First-principles data

SrLiBi [P-6m2] by r²SCAN -> D_calc 5.521 g/cm3, ⟨dNN⟩ 3.038 Å, lattice constant a 4.777 Å, cell length c 4.620 Å, average Li-site bond length (3 nearest neighbors) 2.758 Å
monoclinic Cu2In2S3O [#8] by r²SCAN -> D_calc 4.835 g/cm3, ⟨dNN⟩ 2.090 Å, lattice constant a 13.50 Å, unit cell dimension b 3.751 Å, cell length c 6.412 Å, ∠(a, c) of the conventional cell 97.38 °
CaGa2P2O7 [R32] by r²SCAN -> D_calc 3.323 g/cm3, ⟨dNN⟩ 1.729 Å, lattice constant a 5.030 Å, cell length c 24.18 Å, average P-site bond length (3 nearest neighbors) 1.637 Å
cubic GaY2Ag [#225] by r²SCAN -> D_calc 6.299 g/cm3, ⟨dNN⟩ 3.122 Å, lattice constant a 7.210 Å, average Ga-site bond length (8 nearest neighbors) 3.122 Å
rhombohedral SrCd2TeO6 [#148] by r²SCAN -> D_calc 6.391 g/cm3, ⟨dNN⟩ 2.041 Å, lattice constant a 5.811 Å, cell length c 14.29 Å, average Cd-site bond length (6 nearest neighbors) 2.399 Å
tetragonal NbRuPtAl [#119] by r²SCAN -> D_calc 11.42 g/cm3, ⟨dNN⟩ 2.737 Å, lattice constant a 4.057 Å, cell length c 7.351 Å, average Pt-site bond length (12 nearest neighbors) 2.781 Å
Ni4InSn7 [P-43m] by r²SCAN -> D_calc 8.191 g/cm3, ⟨dNN⟩ 2.680 Å, lattice constant a 6.209 Å, mean nearest-neighbour (NN) distance of tin for a coordination number of 4 2.685 Å, mean nearest-neighbour (NN) distance of indium for a coordination number of 4 2.714 Å
hexagonal YNiBi [#194] by r²SCAN -> D_calc 8.879 g/cm3, ⟨dNN⟩ 2.776 Å, lattice constant a 4.419 Å, cell length c 7.888 Å, average Bi-site bond length (3 nearest neighbors) 2.551 Å
monoclinic ZnCd3As4O14 [#5] by r²SCAN -> D_calc 5.298 g/cm3, ⟨dNN⟩ 1.773 Å, lattice constant a 6.896 Å, unit cell dimension b 8.896 Å, cell length c 9.669 Å, ∠(a, c) of the conventional cell 101.8 °
cubic tantalum carbide, +1.5% uniaxial strain along [110] by r²SCAN -> D_calc 14.32 g/cm3, ⟨dNN⟩ 2.226 Å, minimum first-shell distance around C 2.226 Å, maximum distance from C to its first-shell neighbors 2.242 Å, avg. transverse strain εT -0.392 %; vs lab value: unstrained TaC (face-centred cubic, Fm-3m): density 14.3 g/cm³
monoclinic Y6AsPSe4 [#12] by r²SCAN -> D_calc 5.530 g/cm3, ⟨dNN⟩ 2.836 Å, lattice constant a 21.20 Å, unit cell dimension b 4.067 Å, cell length c 7.054 Å, ∠(a, c) of the conventional cell 109.4 °
tetragonal NiAg8 [#139] by r²SCAN -> D_calc 10.32 g/cm3, ⟨dNN⟩ 2.808 Å, average Ni-site bond length (12 nearest neighbors) 2.814 Å